Computed values

monoclinic Pd$_{3}$GaSb (P2$_{1}$/m) by r²SCAN → imaginary part of the interband dielectric function at 0.5 eV 65, imaginary part of the interband dielectric function at 0.75 eV 47, imaginary part of the interband dielectric function at 1 eV 37, imaginary part of the interband dielectric function at 1.25 eV 30, imaginary part of the interband dielectric function at 1.5 eV 26, imaginary part of the interband dielectric function at 2 eV 17
tetragonal Mg$_{2}$Pt$_{9}$Zn (P4/mmm) by r²SCAN → unscreened intraband plasma energy 5.87 eV, smallest principal Drude plasma energy ħω_p 5.51 eV, energy of the lowest-lying plasmon 20.20 eV, −ε$_{1}$/ε$_{2}$ at 633 nm 0.30, solar-weighted absorptance of an optically thick sample 31 %, visible light transmission (VLT) through a 10 nm film 16 %
monoclinic K$_{2}$CrPu$_{3}$O$_{12}$ (C2/m) by r²SCAN → formation energy relative to the convex hull 182 meV atom⁻¹, cohesive energy 5.17 eV per atom, density ρ 5.81 g/cc, ΔE$_{f}$ with SOC -2.534 eV per atom
tetragonal LaPdZnGe$_{2}$ (I$\bar{4}$m2) by r²SCAN → computed band gap 0.0 eV
Pu2C3-type Ce$_{2}$C$_{3}$ by r²SCAN → average Ce Bader charge 1.60 e, average C Bader charge -1.07 e
KGaP₄O₁₂ (C2/m, no. 12) by HSE06 → computed band gap 6.8 eV
vacancy-ordered double perovskite Cs$_{2}$WCl$_{6}$ by HSE06 → largest sphere-integrated W moment magnitude 1.23 μB
orthorhombic TiAg$_{2}$Zn$_{4}$ (Cmmm) by r²SCAN → imaginary part of the interband dielectric function at 0.5 eV 58, imaginary part of the interband dielectric function at 0.75 eV 49, imaginary part of the interband dielectric function at 1 eV 33, imaginary part of the interband dielectric function at 1.25 eV 34, imaginary part of the interband dielectric function at 1.5 eV 27, imaginary part of the interband dielectric function at 2 eV 33
orthorhombic Y$_{2}$CoS (Cmcm) by r²SCAN + spin-orbit coupling → Co orbital magnetic moment (spin quantization axis along c) 0.054 μB, Co orbital moment for magnetization along the a axis 0.056 μB
orthorhombic Li$_{2}$YbNb$_{2}$O$_{7}$ (Imm2) by HSE06 → computed minimum direct band gap 0.50 eV
tetragonal Li$_{2}$Pd$_{5}$Sn (I4/mmm) by r²SCAN → lithium electric field gradient (V$_{zz}$) -0.04 ×10²¹ V/m², tin electric field gradient (V$_{zz}$) 2.91 ×10²¹ V/m², EFG asymmetry (Sn) 0.00
In2NpBr4F2 (C2/m) by r²SCAN+rVV10 → electron band mass 16.00 m_e
hexagonal Ta$_{2}$Fe$_{3}$Ir (P6$_{3}$/mmc) by r²SCAN → net magnetization 0.0 μ_B/atom
rhombohedral Zn$_{3}$Ga$_{2}$ (R$\bar{3}$m) by r²SCAN → formation energy per atom 0.1 eV per atom
tetragonal BaSr$_{2}$LaPt (P4/mmm) by r²SCAN → bare plasma frequency ω$_{pl}$ 2.27 eV, rms band velocity at the Fermi level 3.41 ×10⁵ m/s, ρλ 34.3 ×10⁻¹⁶ Ω m², smallest intraband plasma frequency 2.15 eV, max. plasma freq. 2.48 eV, ρλ product along the best axis 27.0 ×10⁻¹⁶ Ω m²
CaAg2GeBr6 (C2/c) by r²SCAN+rVV10 → bromine 4p band centre (filled states only, valence band top at zero) -2.30 eV